{"compound": "MoTi3C3", "space_group": "Cmcm", "system": "dilute P solute", "method": "r2SCAN", "heat of solution of P on C's site [eV]": 0.29, "heat of solution of P on C's site at saturation [eV]": 2.24, "change of volume by one atom of P on C's site [Å³]": 11.0}
{"compound": "AlZr2C MAX phase", "system": "dilute P solute", "method": "r2SCAN", "heat of solution of P on C's site [eV]": -1.75, "heat of solution of P on C's site at saturation [eV]": 1.35, "change of volume by one atom of P on C's site [Å³]": 10.7}
{"compound": "AlV4C3 MAX phase", "system": "dilute P solute", "method": "r2SCAN", "heat of solution of P on C's site [eV]": 1.74, "heat of solution of P on C's site at saturation [eV]": 3.03, "change of volume by one atom of P on C's site [Å³]": 10.1}